DFT results

Ca$_4$P$_2$Se (space group No. 9) by r²SCAN → net spin moment 0.00 μ_B/atom
Hf2Mn3Al (space group P63/mmc) by GGA-PBEsol → net spin moment 0.00 μ_B/atom
CaFeIn (space group No. 99) by r²SCAN (remark: the magnetic order is undecided) → net spin moment 0.95 μ_B/atom
Al$_2$RuSn$_4$ (space group No. 139) by r²SCAN → net spin moment 0.00 μ_B/atom
Co$_2$NbW (space group No. 57) by r²SCAN (remark: the magnetic order is undecided) → net spin moment 0.92 μ_B/atom
BN$_2$Nb$_4$ (space group No. 63) by r²SCAN → net spin moment 0.00 μ_B/atom
RbPO3 (space group Cmcm) by r²SCAN → net spin moment 0.00 μ_B/atom
MnP$_4$Si$_2$ (space group No. 8) by r²SCAN → net spin moment 0.14 μ_B/atom
HgO$_3$Ti (space group No. 161) by r²SCANh → net spin moment 0.00 μ_B/atom
Co$_6$GaTa (space group No. 225) by r²SCAN (remark: the magnetic order is undecided) → net spin moment 0.00 μ_B/atom
CNb$_6$ (space group No. 164) by r²SCAN → net spin moment 0.00 μ_B/atom
Sc2InGa (space group Fm-3m) by r²SCAN → net spin moment 0.00 μ_B/atom